{"formula": "AuSn3Sb", "sg": "P21/c", "case": "(001) surface, 12.0 Å film", "xc": "WC", "density of electronic states g(E) within roughly 0.2 eV on either side of the Fermi level [states/eV per atom]": 0.436}
{"formula": "Pd8SbP2 (100) surface", "sg": "C2/m", "case": "slab thickness = 10.6 Å", "xc": "v2-sregTM", "remark": "doubtful", "density of electronic states g(E) within roughly 0.2 eV on either side of the Fermi level [states/eV per atom]": 0.397}
{"formula": "Ni4LaSi", "sg": "Cmmm", "case": "Hf_{La}, 1 in every 6 substituted", "xc": "LDA", "density of electronic states g(E) within roughly 0.4 eV on either side of the Fermi level [states/eV per atom]": 0.628}
{"formula": "ordered GaSb0.5As0.5", "sg": "Cmmm", "xc": "LDA", "mean atomic volume [Å³/atom]": 27}